Computed values

180° domain wall on the (110) plane of Pca2_1 Hf₀.₇₅Zr₀.₂₅O₂, with the tetragonal pattern kept and the polar layers shifted by half a cell, cations ordered with one Zr in each 12-atom cell
functional: r2SCAN+rVV10
remark: not checked against measurements; the cell's two walls differ
domain wall formation energy (DWE): 426.4 mJ/m²
energy barrier for collective wall migration by one step (O remains in its cation tetrahedron): 31.8 mJ/m²
threshold electric field for barrierless motion of the entire domain wall at 0 K (O stays in its cation tetrahedron): 2.1 MV/cm

H-terminated Si(110) (one H per top Si atom) with 0.8 H per nm² replaced by F, 1.25 nm^2 surface supercell
functional: r2SCAN+rVV10
remark: this method missed its lab check on level shifts
shift of the vacuum level from the unmodified surface, relative to the potential deep in the slab: 0.14 eV